Computed values

* W3Mo3B2P2 [Amm2, orthorhombic]: TPSS (remark: doubtful: it includes the strain energy of another functional's geometry) ΔHf -0.25 eV atom⁻¹
* ordered Cd0.25Mg0.75O [Amm2, orthorhombic]: DFT (PBEsol) ΔHf -2.24 eV atom⁻¹
* Co5Os [R32]: DFT (PBEsol) ΔHf 0.06 eV atom⁻¹
* Ga2AlAsSb2 [Imm2]: PET-OMat-S+D3(BJ) (machine-learned potential) ΔHf -0.15 eV atom⁻¹
* ordered AlP0.75Sb0.25 [Cm, monoclinic]: PET-OMat-S (machine-learned potential) ΔHf -0.46 eV atom⁻¹
* TiMoPt2Ni2 [Cm, monoclinic]: MACE-MPA-0 (machine-learned potential) ΔHf -0.46 eV atom⁻¹
* Zr2S3O [Pmc21]: DFT (PBEsol) ΔHf -1.99 eV atom⁻¹
* Hf6W6BiSb3 [R3, rhombohedral]: AM05 (remark: doubtful: it includes the strain energy of another functional's geometry) ΔHf 0.09 eV atom⁻¹
* In3Ga3B2N8 [Cm, monoclinic]: PET-MAD-S 1.6 (machine-learned potential) ΔHf -0.28 eV atom⁻¹
* ordered Ga0.8Al0.2Sb [R3m, rhombohedral]: DFT (PBE) ΔHf -0.16 eV atom⁻¹
* Ga4SnO8 [C2/m]: SevenNet-l3i5 (machine-learned potential) ΔHf -1.80 eV atom⁻¹
* PbCdSSe [R3m]: DFT (r2SCAN) (remark: doubtful: it includes the strain energy of another functional's geometry) ΔHf -0.65 eV atom⁻¹